Computed values

boron nitride (space group F-43m), Mg–C defect pair (Mg(B)–C(N)), in its lowest form at each charge | HSE06 hybrid DFT (remark: not checked against measurements) | lowest eigenvalue of the elastic dipole tensor in charge state 0 (positive for lattice expansion) 20.7 eV | intermediate principal elastic dipole component, charge 0 (sign convention: positive = expansive) 30.6 eV | largest eigenvalue of the defect force-dipole tensor at charge 0 (positive when the defect expands the lattice) 30.6 eV
wurtzite AlN (space group P63mc), Ge on Al's site next to Zr on Al's site, in its lowest form at each charge | r2SCAN meta-GGA (remark: the pair may not be bound; not checked against measurements) | minimum principal component of the elastic dipole tensor, charge state +2, Fermi level at the valence band maximum (positive for expansion) 7.4 eV | P2 (principal elastic dipole components ordered P1 ≤ P2 ≤ P3, positive = expansive), q = +2, EF = E_VBM 9.0 eV | highest principal component of the elastic dipole tensor, P_max (charge state +2, Fermi level at the valence band maximum, positive for expansion of the host) 21.0 eV
corundum (alumina), Zr–Ga defect pair (Zr(Al)–Ga(Al)), in its lowest form at each charge | DD-r²SCAN (remark: not checked against measurements) | minimum principal component of the elastic dipole tensor, charge state +1, Fermi level at the valence band maximum (positive for expansion) 22.2 eV | P2 (principal elastic dipole components ordered P1 ≤ P2 ≤ P3, positive = expansive), q = +1, EF = E_VBM 22.2 eV | highest principal component of the elastic dipole tensor, P_max (charge state +1, Fermi level at the valence band maximum, positive for expansion of the host) 23.8 eV
beta-silicon nitride (space group P6_3/m), P–Mg defect pair (P(Si)–Mg(Si)), in its lowest form at each charge | r2SCAN meta-GGA (remark: not checked against measurements) | minimum principal component of the elastic dipole tensor, charge state -1, Fermi level at the valence band maximum (positive for expansion) 6.6 eV | P2 (principal elastic dipole components ordered P1 ≤ P2 ≤ P3, positive = expansive), q = -1, EF = E_VBM 10.2 eV | highest principal component of the elastic dipole tensor, P_max (charge state -1, Fermi level at the valence band maximum, positive for expansion of the host) 14.1 eV
zinc telluride (space group F-43m), vacancy–vacancy defect pair (v(Te)–v(Te)), in its lowest form at each charge | r2SCAN meta-GGA (remark: not checked against measurements) | lowest eigenvalue of the elastic dipole tensor in charge state 0 (positive for lattice expansion) -11.5 eV | intermediate principal elastic dipole component, charge 0 (sign convention: positive = expansive) -7.6 eV | largest eigenvalue of the defect force-dipole tensor at charge 0 (positive when the defect expands the lattice) -3.7 eV
ZB gallium arsenide, vacancy–Se defect pair (v(Ga)–Se(As)), in its lowest form at each charge | HSE06 hybrid DFT (remark: the spin is unsure) | lowest eigenvalue of the elastic dipole tensor in charge state 0 (positive for lattice expansion) -7.1 eV | intermediate principal elastic dipole component, charge 0 (sign convention: positive = expansive) -7.1 eV | largest eigenvalue of the defect force-dipole tensor at charge 0 (positive when the defect expands the lattice) 0.7 eV
rutile germanium dioxide (space group P4_2/mnm), Al–Al defect pair (Al(Ge)–Al(Ge)), in its lowest form at each charge | HSE06 hybrid DFT (remark: the pair may not be bound; not checked against measurements) | minimum principal component of the elastic dipole tensor, charge state -2, Fermi level at the valence band maximum (positive for expansion) -0.6 eV | P2 (principal elastic dipole components ordered P1 ≤ P2 ≤ P3, positive = expansive), q = -2, EF = E_VBM 1.1 eV | highest principal component of the elastic dipole tensor, P_max (charge state -2, Fermi level at the valence band maximum, positive for expansion of the host) 1.3 eV
diamond cubic silicon (space group Fd-3m), F–Se defect pair (F(i)–Se(Si)), in its lowest form at each charge | HSE06 hybrid DFT | minimum principal component of the elastic dipole tensor, charge state +1, Fermi level at the valence band maximum (positive for expansion) 4.5 eV | P2 (principal elastic dipole components ordered P1 ≤ P2 ≤ P3, positive = expansive), q = +1, EF = E_VBM 4.5 eV | highest principal component of the elastic dipole tensor, P_max (charge state +1, Fermi level at the valence band maximum, positive for expansion of the host) 21.6 eV
rhombohedral lanthanum aluminate, Ti dopant on an Al site (Ti(Al)), in its lowest form at each charge | r2SCAN meta-GGA (remark: rough, as the host's stress is far from linear; the supercell may bias an open shell's anisotropy; not checked against measurements) | lowest eigenvalue of the elastic dipole tensor in charge state 0 (positive for lattice expansion) 6.3 eV | intermediate principal elastic dipole component, charge 0 (sign convention: positive = expansive) 12.0 eV | largest eigenvalue of the defect force-dipole tensor at charge 0 (positive when the defect expands the lattice) 13.5 eV
ordered Hf0.5Zr0.5O2 (space group Pc), La–C defect pair (La(Zr)–C(O)), an ordered alloy, in its lowest form at each charge | r2SCAN meta-GGA (remark: not checked against measurements) | minimum principal component of the elastic dipole tensor, charge state +1, Fermi level at the valence band maximum (positive for expansion) 10.5 eV | P2 (principal elastic dipole components ordered P1 ≤ P2 ≤ P3, positive = expansive), q = +1, EF = E_VBM 17.4 eV | highest principal component of the elastic dipole tensor, P_max (charge state +1, Fermi level at the valence band maximum, positive for expansion of the host) 34.7 eV
wurtzite gallium nitride (space group P6_3mc), Mn–Be defect pair (Mn(Ga)–Be(Ga)), in its lowest form at each charge | DD-r²SCAN (remark: not checked against measurements) | minimum principal component of the elastic dipole tensor, charge state -1, Fermi level at the valence band maximum (positive for expansion) -8.8 eV | P2 (principal elastic dipole components ordered P1 ≤ P2 ≤ P3, positive = expansive), q = -1, EF = E_VBM -6.1 eV | highest principal component of the elastic dipole tensor, P_max (charge state -1, Fermi level at the valence band maximum, positive for expansion of the host) -4.6 eV
zircon (ZrSiO4), vacancy–Cl defect pair (v(O)–Cl(O)), in the lowest form on its migration path | HSE06 hybrid DFT (remark: not checked against measurements) | minimum principal component of the elastic dipole tensor, charge state +1, Fermi level at the valence band maximum (positive for expansion) -2.4 eV | P2 (principal elastic dipole components ordered P1 ≤ P2 ≤ P3, positive = expansive), q = +1, EF = E_VBM 5.4 eV | highest principal component of the elastic dipole tensor, P_max (charge state +1, Fermi level at the valence band maximum, positive for expansion of the host) 21.9 eV